DFT results

| compound | case | functional | remark | result |
|---|---|---|---|---|
| fluorinated monoclinic HfO2(-111), with 18.3 F per nm² | C atom (bonded to H and 2 C) of intact adsorbed hexafluoroacetylacetone (enol), coverage 0.76 per nm² | PBEsol ΔSCF on r²SCAN+rVV10 geometries | not checked against measurements; the surface is metastable, as it has a lower form; a bond of the surface opens | C 1s core-electron binding energy shift (ΔCEBE) relative to C bonded to H and 2 C in the free Hhfac molecule -0.09 eV |
| clean Si(100)-p(2×2) surface with asymmetric dimers | C atom (in CH3; bonded to 3 H, and to Si of the surface) of reacted AlMeCl2 (split into AlCl2 (on Si) and CH3 (on Si)), coverage 0.85 per nm² | r²SCAN ΔSCF on r²SCAN+rVV10 geometries | not checked against measurements; other products may be lower | core-level C 1s binding-energy shift (relative to C bonded to 3 H and Al in gaseous AlMeCl2) -1.52 eV; initial-state part of the C 1s shift (relative to C bonded to 3 H and Al in gaseous AlMeCl2) 0.46 eV; final-state (screening) part of the C 1s shift (relative to C bonded to 3 H and Al in gaseous AlMeCl2) -1.98 eV |